a-InZnO (In:Zn = 1:2), O atom (bonded to 1 In and 3 Zn; 3.32 Å from the defect) at an O vacancy holding one H (charge -1; as H on metal; the missing O was bonded to 2 In and 2 Zn; nearest metals Zn at 1.9 Å, In at 1.9 Å, Zn at 2.4 Å, In at 2.6 Å and Zn at 3.0 Å); r²SCAN (remark: such values missed their lab check; a learned potential made the glass; it may ionize in a larger cell; metals trap two of the electrons, and in HSE06 such forms are almost never as stable as charge +1); C_Q(¹⁷O): 2.02 MHz; quadrupolar asymmetry parameter ηQ: 0.89
amorphous In-Ga oxide (In:Ga = 2:1), O atom (bonded to 1 In and 2 Ga at 1.86 to 2.15 Å) (the higher in coupling of 2 such), defect-free, quenched sample 4; HSE06 on r²SCAN geometries (remark: such values missed their lab check; a learned potential made the glass); C_Q(¹⁷O): 6.49 MHz
amorphous In-Zn oxide (In:Zn = 5:1), O atom (bonded to 2 In and 2 Zn; 3.54 Å from the defect) at an O vacancy with one H 3.4 Å away (charge -1; as H on metal; the missing O was bonded to 3 In and 1 Zn; the metals nearest to the vacant site are In at 1.7 Å, In at 2.0 Å, In at 2.4 Å, In at 2.5 Å and Zn at 3.7 Å); HSE06 on r²SCAN geometries (remark: such values missed their lab check; a learned potential made the glass; the structure isn't a minimum in HSE06; it may ionize in a larger cell; metals trap two of the electrons, and in HSE06 such forms are almost never as stable as charge +1); C_Q(¹⁷O): -2.37 MHz
amorphous In-Ga-Zn-O (In:Ga:Zn = 2:3:1), O atom (bonded to 2 In, 1 Ga and 1 Zn at 1.85 to 2.24 Å), defect-free, melt-quenched sample 3; r²SCAN (remark: such values missed their lab check; a learned potential made the glass); C_Q(¹⁷O): -2.67 MHz; quadrupolar asymmetry parameter ηQ: 0.62
amorphous In-Ga-Zn oxide (In:Ga:Zn = 3:1:1), O atom (bonded to 1 In and 2 Ga at 1.88 to 2.15 Å), defect-free, quenched sample 6; r²SCAN (remark: such values missed their lab check; a learned potential made the glass; the sign means little, as η is near 1); C_Q(¹⁷O): 4.73 MHz; quadrupolar asymmetry parameter ηQ: 0.98
a-InGaO (In:Ga = 1:2), O atom (bonded to 3 Ga; 2.99 Å from the defect) at an O vacancy with one H 4.3 Å away (charge +1; as H on metal; the missing O was bonded to 1 In and 2 Ga; the metals nearest to the vacant site are Ga at 1.9 Å, In at 2.0 Å, Ga at 2.3 Å, In at 2.9 Å and Ga at 3.5 Å); r²SCAN (remark: such values missed their lab check; a learned potential made the glass); C_Q(¹⁷O): 5.18 MHz; quadrupolar asymmetry parameter ηQ: 0.45
amorphous Ga-Zn oxide (Ga:Zn = 1:1), O atom (bonded to 2 Ga and 1 Zn at 1.84 to 1.95 Å), defect-free, quenched sample 6; HSE06 on r²SCAN geometries (remark: such values missed their lab check; a learned potential made the glass); C_Q(¹⁷O): 4.62 MHz
amorphous In-Ga-Zn oxide (In:Ga:Zn = 10:1:1), O atom (bonded to 4 In; 3.04 Å from the defect) at an O vacancy holding one H (charge +1; as H on metal; the missing O was bonded to 2 In and 1 Ga; nearest metals Ga at 2.0 Å, In at 2.3 Å, In at 2.7 Å, Zn at 3.7 Å and Ga at 3.8 Å); r²SCAN (remark: such values missed their lab check; a learned potential made the glass); C_Q(¹⁷O): -3.62 MHz; quadrupolar asymmetry parameter ηQ: 0.54
amorphous Ga2O3 (a-Ga2O3), O atom (bonded to 3 Ga; 2.92 Å from the defect) at an O vacancy (charge 0; the missing O was bonded to 3 Ga; nearest metals Ga at 1.4 Å, Ga at 1.5 Å, Ga at 2.3 Å, Ga at 3.3 Å and Ga at 3.3 Å); HSE06 on r²SCAN geometries (remark: such values missed their lab check; a learned potential made the glass); C_Q(¹⁷O): 5.63 MHz
amorphous In-Ga-Zn-O (In:Ga:Zn = 1:3:6), O atom (bonded to 2 Ga and 1 Zn; 3.13 Å from the defect) at an O vacancy holding one H (charge -1; as H on metal; the missing O was bonded to 2 Ga and 2 Zn; nearest metals Zn at 1.8 Å, Zn at 2.2 Å, Ga at 2.7 Å, Ga at 3.1 Å and Ga at 3.4 Å); LAK on r²SCAN geometries (remark: such values missed their lab check; a learned potential made the glass; it may ionize in a larger cell; metals trap two of the electrons, and in HSE06 such forms are almost never as stable as charge +1); C_Q(¹⁷O): 4.66 MHz
amorphous In-Ga-Zn oxide (In:Ga:Zn = 2:1:1), O atom (bonded to 4 In; 3.55 Å from the defect) at an O vacancy (charge +2; the missing O was bonded to 3 In and 1 Zn; nearest metals In at 2.2 Å, In at 2.4 Å, In at 2.4 Å, Zn at 2.9 Å and Ga at 3.5 Å); HSE06 on r²SCAN geometries (remark: such values missed their lab check; a learned potential made the glass; includes a lasting rearrangement of the glass); C_Q(¹⁷O): -2.06 MHz
a-InZnO (In:Zn = 1:3), O atom (bonded to 1 In and 3 Zn; 3.39 Å from the defect) at interstitial H (charge +1; as a hydroxyl; nearest metals Zn at 2.3 Å, Zn at 2.4 Å, In at 2.7 Å, Zn at 2.9 Å and Zn at 3.2 Å); r²SCAN (remark: such values missed their lab check; a learned potential made the glass; includes a lasting rearrangement of the glass); C_Q(¹⁷O): 2.36 MHz; quadrupolar asymmetry parameter ηQ: 0.40